Simulation summary

Task: estimate the r²SCAN result for Sn$_2$PtMg (C2).
Answer: computed E$_{gap}$ 0.00 eV

Q: What does r²SCAN give for WZn$_3$PrN$_5$ (P1)?
A: The mass per unit volume is 7.07 g/cm3 and the energy relative to competing phases is 52 meV/atom.

Task: estimate the r²SCAN result for Rh$_5$Co$_3$ (P6$_3$/mmc).
Answer: mass per unit volume 11.22 g/cm3, energy relative to competing phases 68 meV/atom, cohesive energy per atom 5.12 eV atom⁻¹ and density of states at the Fermi level 0.93 per eV per atom

Task: estimate the r²SCAN result for a C14 Fe$_2$Ta(11$\bar{2}$0) slab.
Answer: surface energy σ 2.93 J/m²

Q: What does r²SCAN give for Sr$_4$S$_3$ (I$\bar{4}$3d)?
A: The computed E$_{gap}$ is 0.00 eV.

Task: estimate the HSE06 result for BaTiN2 (P4/nmm).
Answer: computed E$_{gap}$ 1.74 eV

Q: What does r2SCAN+rVV10 give for InPbTeI (Pmm2)?
A: The enthalpy of formation is -0.41 eV atom⁻¹.

Q: What does r²SCAN give for AlSi6 (Cmmm)?
A: The mass per unit volume is 2.36 g/cm3, the energy relative to competing phases is 27 meV/atom, the cohesive energy per atom is 4.49 eV atom⁻¹ and the density of states at the Fermi level is 0.08 per eV per atom.

Q: What does r²SCAN give for AlCoB (Cmcm)?
A: The enthalpy of formation is -0.17 eV atom⁻¹.

Q: What does r²SCAN give for Ni$_3$Co (P6$_3$/mmc)?
A: The mean atomic volume is 10.6 Å3/atom.

Q: What does r²SCAN give for Ba2Sc2Se5 (C2/m)?
A: The mean atomic volume is 28.1 Å3/atom.

Task: estimate the r2SCAN+rVV10 result for an ordered FrNdMg$_{0.5}$Cd$_{0.5}$Po$_3$(101) slab (Amm2).
Answer: surface energy σ 0.39 J/m²

Task: estimate the r²SCAN result for Al$_2$FeGe (I4mm).
Answer: magnetic moment per atom 0.00 μB/atom

Q: What does r2SCAN+D4 give for S (P3221)?
A: The bulk modulus is 17 GPa.
Experiment gives S (orthorhombic, Fddd) a bulk modulus of 7.7 GPa.

Q: What does r2SCAN+rVV10 give for Sn$_3$HfO$_5$ (C2/m)?
A: The mass per unit volume is 7.12 g/cm3, the energy relative to competing phases is 119 meV/atom and the cohesive energy per atom is 5.63 eV atom⁻¹.

Task: estimate the r2SCAN+U result for Mn2O3 (C2/c).
Answer: computed direct gap E$_g$^dir 0.94 eV
Measurements on Mn2O3 (ζ, perovskite, P-1) find a band gap of 0.45 eV (direct).